Computed values

an isolated pair of neutral Be and Re atoms (lowest electronic state found, relative to the separate atoms) was studied in scalar-relativistic PBE0 (remark: not checked against measurements; lacks spin-orbit coupling, which matters here), where its interaction potential at an internuclear distance of 1.3 Å equals 9.106 eV, its interaction potential at an internuclear distance of 1.4 Å equals 5.603 eV, its interaction potential at an internuclear distance of 1.5 Å equals 3.216 eV, its interaction potential at an internuclear distance of 1.6 Å equals 1.613 eV, its interaction potential at an internuclear distance of 1.8 Å equals 0.001 eV and its interaction potential at an internuclear distance of 2 Å equals -0.573 eV.